Calculated properties

We ran r2SCAN on Na4Pt7Ga6 (space group Im-3m) (face: (1 0 0)) and found that its surface energy of the lowest termination of (100) is 0.42 J/m² and its work function of the lowest termination of (100) is 2.11 eV. We ran r2SCAN on orthorhombic Sm5NiBi2 (space group Pbam, #55) (face: (1 0 0)) and found that its surface energy of the lowest termination of (100) is 0.80 J/m² and its work function of the lowest termination of (100) is 2.83 eV.